Formula	Symmetry	System	Theory	Result	observed
Y₄Sc₅Zr₂Rh₉B₁₆	P-6m2, #187	-	DFT (r2SCAN)	density 6.78 g/cm³; energy above competing phases 44 meV/atom; cohesive energy 6.30 eV/atom; states at Fermi level 0.40 per eV per atom	-
Mg2O	P-6m2	-	DFT (r2SCAN)	density 2.66 g/cm³; energy above competing phases 260 meV/atom; cohesive energy 3.81 eV/atom; states at Fermi level 0.18 per eV per atom	-
InRuO4	P2/c	-	DFT (r2SCAN)	density 6.65 g/cm³; cohesive energy 4.72 eV/atom	-
Co₂NbSi	Cmcm, #63	-	DFT (r2SCAN)	density 7.93 g/cm³; energy above competing phases 107 meV/atom; cohesive energy 5.55 eV/atom; states at Fermi level 0.40 per eV per atom	-
MgTaO	R-3m, #166	-	DFT (r2SCAN)	density 9.62 g/cm³; energy above competing phases 290 meV/atom; cohesive energy 5.86 eV/atom; states at Fermi level 0.40 per eV per atom	-
Ag₃PdGaO₄	P2₁/m, #11	-	DFT (r2SCAN)	density 7.87 g/cm³; energy above competing phases 39 meV/atom; cohesive energy 3.78 eV/atom; states at Fermi level 0.20 per eV per atom	-
W7Ge3	P4/mmm	-	DFT (r2SCAN)	density 16.14 g/cm³; energy above competing phases 334 meV/atom; cohesive energy 6.41 eV/atom; states at Fermi level 0.41 per eV per atom	-
TaSi₂	Fddd, #70	no spin	DFT (r2SCAN)	density 9.01 g/cm³; cohesive energy 6.19 eV/atom; states at Fermi level 0.231 per eV per atom	TaSi2 (C40, P6222): density 9140 kg/m³
VSiF₇	P1, #1	-	r2SCAN+U+rVV10	density 2.91 g/cm³; energy above competing phases 23 meV/atom	-
Co₄NiIr₅	P2/m, #10	-	DFT (r2SCAN)	density 16.30 g/cm³; cohesive energy 5.87 eV/atom; states at Fermi level 0.791 per eV per atom	-
Cr₄B	Cmcm, #63	-	DFT (r2SCAN)	density 6.62 g/cm³; energy above competing phases 19 meV/atom; cohesive energy 4.18 eV/atom; states at Fermi level 0.31 per eV per atom	Cr4B (Fddd): density 6.2 g/cm³
ThBe₂C₂	I4/mcm, #140	-	DFT (r2SCAN)	density 7.46 g/cm³; cohesive energy 6.07 eV/atom; states at Fermi level 0.051 per eV per atom	-
SrY₂BiSe₆	P2/m, #10	-	DFT (r2SCAN)	density 5.08 g/cm³; energy above competing phases 89 meV/atom; cohesive energy 4.36 eV/atom	-
Rb₁₀MoAs₁₄O₂S₂I₂	P1, #1	-	DFT (r2SCAN)	density 3.36 g/cm³; energy above competing phases 31 meV/atom; cohesive energy 3.06 eV/atom	-
YFeInGaN₄	P1, #1	-	DFT (r2SCAN)	density 6.08 g/cm³; energy above competing phases 82 meV/atom; cohesive energy 4.78 eV/atom; states at Fermi level 0.06 per eV per atom	-
Nb4Mn8AlSn3	Pm-3m	-	r2SCAN+rVV10	density 7.72 g/cm³; energy above competing phases 0 meV/atom; cohesive energy 4.48 eV/atom; states at Fermi level 0.48 per eV per atom	-
Cr₂MnAs₂	Imm2, #44	-	r2SCAN+rVV10	density 6.06 g/cm³; cohesive energy 3.68 eV/atom; states at Fermi level 0.291 per eV per atom	-
Ir₂MnSi	I4/mmm, #139	-	DFT (r2SCAN)	density 14.52 g/cm³; energy above competing phases 79 meV/atom; cohesive energy 6.08 eV/atom; states at Fermi level 0.28 per eV per atom	-
MgMo₂Se₇	P-3m1, #164	-	r2SCAN+rVV10	density 5.67 g/cm³; energy above competing phases 308 meV/atom; cohesive energy 3.72 eV/atom; states at Fermi level 0.48 per eV per atom	-
CuHfO₃	P2₁, #4	-	DFT (r2SCAN)	density 8.68 g/cm³; energy above competing phases 57 meV/atom; cohesive energy 6.29 eV/atom	-
KCd5	P6/mmm	no spin	DFT (r2SCAN)	density 6.39 g/cm³; cohesive energy 1.12 eV/atom; states at Fermi level 0.376 per eV per atom	-
Ba₃Cu₃Ge₂₀	Pm-3n, #223	-	DFT (r2SCAN)	density 5.72 g/cm³; energy above competing phases 64 meV/atom; cohesive energy 3.85 eV/atom; states at Fermi level 0.36 per eV per atom	-
MgGe₂Se₅	C2/m, #12	-	r2SCAN+rVV10	density 4.66 g/cm³; energy above competing phases 69 meV/atom; cohesive energy 3.47 eV/atom	-
Cs₂ErGaBr₆	P2₁/c, #14	-	r2SCAN+rVV10	density 4.44 g/cm³; energy above competing phases 53 meV/atom	-